Computed values

Calculations on H2* → 2 H* over hfac-covered Rh(211) at an hfac density of 2.2 nm⁻² (1.78 nm² cell, hfac: hexafluoroacetylacetonate) with rev-vdW-DF2 (remark: this method missed its lab check on clean surfaces' barriers; the layer rearranges into a lower form than its reference; the search may have missed a lower arrangement of the layer) yield a reverse activation barrier from the separately adsorbed products of 0.59 eV.
With optB88-vdW//rev-vdW-DF2, we obtain for the surface reaction CH3CH2I* → CH3CHI* + H* over Ru(0001) at a chd coverage of 1.9 per nm² (1.59 nm² cell, chd: 1,3-cyclohexadiene) (remark: the same calculation in rev-vdW-DF2 missed its lab check on clean surfaces' barriers; an adsorbed state may be short-lived; only an estimate, as no saddle converged; further bonds break past the saddle; the top lies below the separated reactants or products) a reverse activation barrier from the separately adsorbed products of -0.88 eV.
Calculations on H loss from adsorbed SiH3Cl to give SiH2Cl* and H* on the Co/Si termination of CoSi(100) after preadsorption of 8.5 Cl atoms nm⁻² (1.17 nm² cell) with r²SCAN+rVV10//rev-vdW-DF2 (remark: the same calculation in rev-vdW-DF2 missed its lab check on clean surfaces' barriers; the surface itself rearranges; the layer rearranges into a higher form than its reference, and a lower one may exist; the slab's lower magnetic state isn't used) yield a reverse activation barrier from the separately adsorbed products of 0.54 eV.
Calculations on H2O2* → OOH* + H* on Ir(111) precovered with 7.8 CO/nm² (1.03 nm² cell) with rev-vdW-DF2 (remark: this method missed its lab check on clean surfaces' barriers; the layer rearranges into a higher form than its reference, and a lower one may exist; an adsorbed state may be short-lived) yield a reverse activation barrier from the separately adsorbed products of 0.46 eV.
Calculations on HCOOH* → HCO* + OH* on Mo(321) precovered with 10.8 F atoms/nm² (1.11 nm² cell) with optB88-vdW//rev-vdW-DF2 (remark: the same calculation in rev-vdW-DF2 missed its lab check on clean surfaces' barriers; the layer rearranges into a higher form than its reference, and a lower one may exist) yield a reverse activation barrier from the separately adsorbed products of 1.39 eV.
Calculations on the reaction Al(CH3)3* → Al(CH3)2* + CH3* on Al-terminated RuAl(100) precovered with 1.9 dmbd per nm² (1.61 nm² cell, dmbd: 2,3-dimethylbutadiene) with r²SCAN+rVV10//rev-vdW-DF2 (remark: the same calculation in rev-vdW-DF2 missed its lab check on clean surfaces' barriers; the program warned about an electronic state) yield a reverse activation barrier from the separately adsorbed products of 1.39 eV.
With rev-vdW-DF2, we obtain for the reaction SiH3CH3* → CH3* + SiH3* on Si-terminated IrSi(011) (axes b < a < c) precovered with 8.9 CH3 per nm² (1.57 nm² cell) (remark: this method missed its lab check on clean surfaces' barriers; the layer has a lower arrangement that the search missed; the barrier may be too high, as the path starts above the reactants' lowest state; counts from the reactant's rearranged layer; the top may be too high, as its layer is in a higher form than the reactant's; the barrier may be too low, as DFT didn't follow the whole path) a reverse activation barrier from the separately adsorbed products of 2.68 eV and an E_TS − E(gas-phase reactant) of 2.64 eV.
Calculations on the reaction Si3H8* → SiH3SiH2* + SiH3* on Si-terminated CoSi2(111) precovered with 5.4 Co per nm² (1.12 nm² cell) with optB88-vdW//rev-vdW-DF2 (remark: the same calculation in rev-vdW-DF2 missed its lab check on clean surfaces' barriers; the program warned about an electronic state; the path may rise further; only an estimate, as no saddle converged) yield a reverse activation barrier from the separately adsorbed products of 2.48 eV and an E_TS − E(gas-phase reactant) of -2.51 eV.
Calculations on the reaction SiH2Cl2* → SiH2Cl* + Cl* on Ni/Si-terminated NiSi(111) precovered with 1.9 Me-amd per nm² (1.54 nm² cell, Me-amd: N,N'-dimethylacetamidinate) with rev-vdW-DF2 (remark: this method missed its lab check on clean surfaces' barriers; the layer rearranges into a higher form than its reference, and a lower one may exist; the search may have missed a lower arrangement of the layer; getting through the layer probably has a higher barrier; an earlier saddle may be higher; the top lies below the separated reactants or products) yield a reverse activation barrier from the separately adsorbed products of 0.98 eV.
With optB88-vdW//rev-vdW-DF2, we obtain for the reaction SiH3Cl* → SiH2Cl* + H* on Si-terminated PtSi(011) (axes b < a < c) precovered with 17.7 Pt per nm² (1.58 nm² cell) (remark: the same calculation in rev-vdW-DF2 missed its lab check on clean surfaces' barriers; an adsorbed state may be short-lived; the path may rise further; only an estimate, as no saddle converged; further bonds break past the saddle; the top lies below the separated reactants or products) a reverse activation barrier from the separately adsorbed products of 1.14 eV.
Calculations on the reaction SiH3Cl* → SiH3* + Cl* on Ru/Si-terminated CsCl-type RuSi(110) with 3.1 PF3 per nm² preadsorbed (0.97 nm² cell) with rev-vdW-DF2 (remark: this method missed its lab check on clean surfaces' barriers; the barrier may be too high, as the path starts above the reactants' lowest state) yield a reverse activation barrier from the separately adsorbed products of 0.53 eV, an E_TS − E(gas-phase reactant) of -0.63 eV and a transition-state destabilisation relative to the clean surface, both energies referenced to the gas (positive = less stable) of 0.26 eV.
Calculations on Si2H6* + Br* ⟶ SiH3SiH2* + HBr* over the Si-terminated tetragonal-phase MoSi2(112) slab precovered with 6.5 Br atoms per nm² (1.24 nm² cell) with rev-vdW-DF2 (remark: this method missed its lab check on clean surfaces' barriers; the surface itself rearranges; the layer rearranges into a higher form than its reference, and a lower one may exist; the layer has a lower arrangement that the search missed; the barrier may be too high, as the path starts above the reactants' lowest state) yield a reverse activation barrier from the separately adsorbed products of 1.17 eV.